r²SCAN gives Sn3Ge3N8 in C2 (+0.5% uniaxial strain along [100]) a lattice constant a of 10.07 Å, a lattice constant b of 7.169 Å, a lattice constant c of 7.025 Å, a density of 6.225 g/cm³, a mean distance to the nearest neighbour of 1.888 Å and a shortest distance from Sn to its first shell of neighbours of 2.016 Å.

GGA-PBE predicts that B2 MnAu ((111)-plane biaxial strain: -3%) has a lattice constant a of 3.165 Å, a density of 13.21 g/cm³, a mean distance to the nearest neighbour of 2.709 Å, a shortest distance from Mn to its first shell of neighbours of 2.709 Å, a longest distance from Mn to its first shell of neighbours of 2.837 Å and a strain normal to the (111) plane of 2.212 %. As measured, unstrained MnAu (β, CsCl type, Pm-3m) has a = 3.255 Å.

GGA-PBEsol gives Ga2AlP3 in P3m1, No. 156 a lattice constant a of 3.857 Å, a lattice constant c of 9.445 Å, a density of 3.538 g/cm³, a mean distance to the nearest neighbour of 2.360 Å, a shortest distance from Ga to its first shell of neighbours of 2.355 Å and a longest distance from Ga to its first shell of neighbours of 2.363 Å.

GGA-PBEsol predicts that TaNbCo6 in P-6m2, No. 187 (+2.4% [0001] uniaxial strain) has a lattice constant a of 5.069 Å, a lattice constant c of 4.191 Å, a density of 11.17 g/cm³, a mean distance to the nearest neighbour of 2.440 Å, a shortest distance from Ta to its first shell of neighbours of 2.536 Å and a longest distance from Ta to its first shell of neighbours of 2.599 Å.

GGA-PBE gives YInN2 in P4/nmm, No. 129 (+1.6% [110] uniaxial strain) a lattice constant a of 3.466 Å, a lattice constant c of 9.374 Å, a density of 6.837 g/cm³, a mean distance to the nearest neighbour of 2.296 Å, a shortest distance from In to its first shell of neighbours of 2.236 Å and a longest distance from In to its first shell of neighbours of 2.474 Å.

DFT-LDA gives Ti4TaNb2Al9 in Pmmm, No. 47 a lattice constant a of 5.553 Å, a lattice constant b of 5.556 Å, a lattice constant c of 8.077 Å, a density of 5.338 g/cm³, a mean distance to the nearest neighbour of 2.774 Å and a shortest distance from Ti to its first shell of neighbours of 2.777 Å.

GGA-PBEsol predicts that Sr4SeS3 in Pm-3m has a lattice constant a of 6.039 Å, a density of 3.964 g/cm³ and a mean distance to the nearest neighbour of 3.019 Å.

GGA-PBEsol predicts that InGa3N2As2 in Pm, No. 6 has a lattice constant a of 6.070 Å, a lattice constant b of 3.580 Å, a lattice constant c of 6.406 Å, a density of 5.989 g/cm³, a mean distance to the nearest neighbour of 2.128 Å and a β of the conventional cell of 91.46 °.

GGA-PBE predicts that LaAlTa2S8 in Cm, No. 8 ((001)-plane biaxial strain: -1%) has a lattice constant a of 18.14 Å, a lattice constant b of 4.735 Å, a lattice constant c of 6.728 Å, a density of 4.544 g/cm³, a mean distance to the nearest neighbour of 2.338 Å and a shortest distance from La to its first shell of neighbours of 2.841 Å.

GGA-PBEsol gives Ti4Al2CN in P-3m1, No. 164 a lattice constant a of 3.005 Å, a lattice constant c of 13.56 Å, a density of 4.250 g/cm³ and a mean distance to the nearest neighbour of 2.264 Å. Experiment gives Ti2AlC0.5N0.5 (alloy, 211 MAX phase, P63/mmc) a density of 4.2 g/cm³.

DFT-LDA predicts that CdZnSe2 in R3m, No. 160 ((0001)-plane biaxial strain: -1%) has a lattice constant a of 4.048 Å, a lattice constant c of 20.40 Å, a density of 5.776 g/cm³, a mean distance to the nearest neighbour of 2.457 Å, a shortest distance from Cd to its first shell of neighbours of 2.566 Å and a longest distance from Cd to its first shell of neighbours of 2.593 Å.

GGA-PBE gives TaNbO4 in Cmmm a lattice constant a of 7.033 Å, a lattice constant b of 7.037 Å, a lattice constant c of 2.910 Å, a density of 7.790 g/cm³ and a mean distance to the nearest neighbour of 2.031 Å.